Si (space group C2/m) (+3.6% uniaxial strain along [100], other dimensions held) was studied in PET-MAD-S 1.6 (machine-learned potential), where its min. optical phonon freq. at Γ (imag. as negative) equals 125.7 cm^-1.
rocksalt lead(II) telluride (-1% uniaxial strain along [001]) was studied in DFT-PBE, where its min. optical phonon freq. at Γ (imag. as negative) equals 23.57 cm^-1.
Within DFT-r2SCAN, wurtzite MgO (space group P63mc) (+0.8% uniaxial strain along [0001]) is found to have a min. optical phonon freq. at Γ (imag. as negative) of 193.2 cm^-1.
Within DFT (LDA), Ti2S3Se (space group P3m1) is found to have a min. optical phonon freq. at Γ (imag. as negative) of 43.78 cm^-1.
Within PET-OMAD-S (machine-learned potential), ZrHf2Nb2N5 (space group R3m) is found to have a min. optical phonon freq. at Γ (imag. as negative) of 93.13 cm^-1.
CdTe (cadmium(II) telluride) (-1.5% uniaxial strain along [111]) was studied in PET-MAD-S 1.6 (machine-learned potential), where its min. optical phonon freq. at Γ (imag. as negative) equals 133.8 cm^-1.
wurtzite gallium(III) arsenide (-0.75% uniaxial strain along [0001]) was studied in GFN1-xTB (tight binding), where its min. optical phonon freq. at Γ (imag. as negative) equals 46.75 cm^-1.
Within PET-MAD-S 1.6+D3(BJ) (machine-learned potential), AlBN2 (space group P-6m2) (at 3 GPa) is found to have a min. optical phonon freq. at Γ (imag. as negative) of -292.1 cm^-1.
Within GFN1-xTB (tight binding), ZrNb7 (space group P2/m) (remark: doubtful: it relaxed to a cell whose proportions differ from the given one's by over 8%) is found to have a min. optical phonon freq. at Γ (imag. as negative) of 45.56 cm^-1.
Within PET-OMat-S (machine-learned potential), LiAgAuSn (space group F-43m) is found to have a min. optical phonon freq. at Γ (imag. as negative) of 92.14 cm^-1.
Mg2AgZn (space group Fm-3m) was studied in DFT-PBE, where its min. optical phonon freq. at Γ (imag. as negative) equals 86.82 cm^-1.
Bi2OTeCl2 (space group P-4m2) was studied in DFT-PBEsol, where its min. optical phonon freq. at Γ (imag. as negative) equals -103.8 cm^-1.
Within MACE-MPA-0 (machine-learned potential), SrCaTiSnO6 (space group Pmmm) is found to have a min. optical phonon freq. at Γ (imag. as negative) of -192.3 cm^-1.
CuAlC2O6 (space group R-3) was studied in MACE-MPA-0 (machine-learned potential), where its min. optical phonon freq. at Γ (imag. as negative) equals 86.65 cm^-1.
Within PET-OMat-S (machine-learned potential), B2PN (space group P-4m2) (-0.8% biaxial strain in the (001) plane) is found to have a min. optical phonon freq. at Γ (imag. as negative) of 394.5 cm^-1.
In4PSb3 (space group P-4m2) was studied in SevenNet-l3i5 (machine-learned potential), where its min. optical phonon freq. at Γ (imag. as negative) equals 32.14 cm^-1.
TlCuTiN2 (space group P-4m2) was studied in PET-MAD-S 1.6 (machine-learned potential), where its min. optical phonon freq. at Γ (imag. as negative) equals 66.17 cm^-1.
KLiTa2O6 (space group R32) was studied in DFT-PBE, where its min. optical phonon freq. at Γ (imag. as negative) equals -165.2 cm^-1.
MnCoAlSi (space group F-43m) (-0.75% uniaxial strain along [111]) was studied in PET-OMat-S (machine-learned potential), where its min. optical phonon freq. at Γ (imag. as negative) equals 240.8 cm^-1.
Hf4ZrC5 (space group R-3m) was studied in PET-OMAD-S (machine-learned potential), where its min. optical phonon freq. at Γ (imag. as negative) equals 80.57 cm^-1.
Within GFN1-xTB (tight binding), BN (boron nitride) (space group Fmm2) (+1.2% uniaxial strain along [100]) is found to have a min. optical phonon freq. at Γ (imag. as negative) of 639.6 cm^-1.
MgSc2S4 (space group Fd-3m) (started as I-42d) was studied in DFT-PBEsol, where its min. optical phonon freq. at Γ (imag. as negative) equals 85.47 cm^-1.
Within DFT (LDA), rutile (titania) (+3% biaxial strain in the (110) plane, other dimensions held) is found to have a min. optical phonon freq. at Γ (imag. as negative) of -204.2 cm^-1, a mean high-frequency relative permittivity of 8.241 and a mean long-wavelength refractive index of 2.871. Experimentally, unstrained TiO2 (rutile, P42/mnm) has an electronic permittivity of 7 and a refractive index of 2.72.
Within GFN1-xTB (tight binding), SiSn (space group Fm-3m) (+0.75% biaxial strain in the (001) plane) is found to have a min. optical phonon freq. at Γ (imag. as negative) of 295.6 cm^-1.